HSE06 run on α-quartz silicon dioxide (No. 154), O interstitial adjacent to Ge at the Si position (O(i)–Ge(Si)), charge -1, spin 1/2, about C1 symmetry, nucleus: O with 1 Si at 1.60 Å and 1 Ge at 1.76 Å, 2.65 Å from the atom with the most spin finished: Fermi contact hyperfine coupling a_iso of ¹⁷O = 6.07 MHz, ¹⁷O dipolar hyperfine coupling T (A∥ = a_iso + 2T) = 0.33 MHz, C_Q(¹⁷O) = -6.53 MHz, asymmetry of the EFG tensor = 0.16, Voronoi atomic spin population ρ = -0.004 electrons, spin-up minus spin-down s occupation in the atom's PAW sphere = -0.001 electrons
DD-PBE0 on HSE06 geometries run on ordered Hf0.5Zr0.5O2 (No. 7), Al at the Hf position (Al(Hf)), polar orthorhombic phase, Hf and Zr in alternate (001) planes, charge +1, spin 1, about C1 symmetry, nucleus: O with 2 Hf at 2.09 to 2.19 Å, 1 Zr at 2.23 Å and 1 O at 2.26 Å, 4.97 Å from the atom with the most spin (remark: a lower, rearranged state exists) finished: Fermi contact hyperfine coupling a_iso of ¹⁷O = -27.0 MHz, ¹⁷O dipolar hyperfine coupling T (A∥ = a_iso + 2T) = -28.9 MHz, C_Q(¹⁷O) = -4.67 MHz, Voronoi atomic spin population ρ = 0.354 electrons
HSE06 run on alpha-aluminium oxide, Al vacancy (V(Al)), charge 0, spin 3/2, about C3 symmetry, nucleus: O with 3 Al at 1.76 to 1.86 Å, 2.81 Å from the atom with the most spin, mean of 3 alike (remark: the ground state is unsure) finished: Fermi contact hyperfine coupling a_iso of ¹⁷O = -1.18 MHz, ¹⁷O dipolar hyperfine coupling T (A∥ = a_iso + 2T) = -1.73 MHz, C_Q(¹⁷O) = 2.66 MHz, asymmetry of the EFG tensor = 0.66, Voronoi atomic spin population ρ = 0.028 electrons, spin-up minus spin-down s occupation in the atom's PAW sphere = 0.001 electrons
r²SCAN on HSE06 geometries run on ferroelectric orthorhombic hafnium dioxide, Al at the Hf position (Al(Hf)), charge 0, spin 1/2, about C1 symmetry, nucleus: O with 3 Hf at 2.02 to 2.10 Å, 2.8 Å from the atom with the most spin (remark: a lower, rearranged state exists; the electron may be partly the host's own; in a test radical the isotropic part was over 25% off the all-electron value) finished: Fermi contact hyperfine coupling a_iso of ¹⁷O = -3.59 MHz, ¹⁷O dipolar hyperfine coupling T (A∥ = a_iso + 2T) = -3.39 MHz
HSE06 run on InGaZnO4 (P2/m), Hf on In's site next to interstitial O, Ga and Zn ordered in rows, charge +2, spin 1/2, on the In site with 6 O at a mean 2.19 Å, about Cs symmetry, nucleus: O with 1 O at 1.32 Å, 1 Ga at 2.22 Å and 1 Hf at 2.30 Å, part of the defect and with the most spin finished: Fermi contact hyperfine coupling a_iso of ¹⁷O = -44.5 MHz, ¹⁷O dipolar hyperfine coupling T (A∥ = a_iso + 2T) = -91.3 MHz, Voronoi atomic spin population ρ = 0.521 electrons, spin-up minus spin-down s occupation in the atom's PAW sphere = 0.009 electrons, PAW-sphere p spin population of the atom = 0.436 electrons
PBEsol on HSE06 geometries run on monoclinic zirconium oxide, As at the Zr position (As(Zr)), charge 0, spin 1/2, about C1 symmetry, nucleus: O with 1 As at 2.15 Å and 3 Zr at 2.18 to 2.33 Å, 2.15 Å from the atom with the most spin (remark: this charge is never the stable one) finished: Fermi contact hyperfine coupling a_iso of ¹⁷O = -42.7 MHz, ¹⁷O dipolar hyperfine coupling T (A∥ = a_iso + 2T) = -23.8 MHz, C_Q(¹⁷O) = -3.50 MHz, Voronoi atomic spin population ρ = 0.159 electrons
r²SCAN on HSE06 geometries run on zinc(II) oxide, Zn vacancy adjacent to Li at the Zn position (V(Zn)–Li(Zn)), charge -2, spin 1/2, about C1 symmetry, nucleus: O with 4 Zn at 1.97 to 1.99 Å, 3.01 Å from the atom with the most spin (remark: in a test radical the isotropic part was over 25% off the all-electron value) finished: Fermi contact hyperfine coupling a_iso of ¹⁷O = -3.90 MHz, ¹⁷O dipolar hyperfine coupling T (A∥ = a_iso + 2T) = -5.54 MHz
r²SCAN on HSE06 geometries run on beta-Ga2O3 (C2/m), P on O's site, charge +2, spin 1/2, on the O site with 3 Ga at a mean 1.91 Å, about C1 symmetry, nucleus: O with 3 Ga at 1.84 to 1.99 Å, 2.87 Å from the atom with the most spin (remark: this charge is never the stable one; in a test radical the isotropic part was over 25% off the all-electron value) finished: Fermi contact hyperfine coupling a_iso of ¹⁷O = -34.3 MHz, ¹⁷O dipolar hyperfine coupling T (A∥ = a_iso + 2T) = -9.74 MHz
HSE06 run on cubic indium sesquioxide, H interstitial adjacent to N at the O position (H(i)–N(O)), charge +1, spin 1/2, about C1 symmetry, nucleus: O with 4 In at 2.12 to 2.23 Å, 2.89 Å from the atom with the most spin (remark: this charge is never the stable one) finished: Fermi contact hyperfine coupling a_iso of ¹⁷O = -8.38 MHz, ¹⁷O dipolar hyperfine coupling T (A∥ = a_iso + 2T) = -7.43 MHz, Voronoi atomic spin population ρ = 0.038 electrons, spin-up minus spin-down s occupation in the atom's PAW sphere = 0.001 electrons, PAW-sphere p spin population of the atom = 0.035 electrons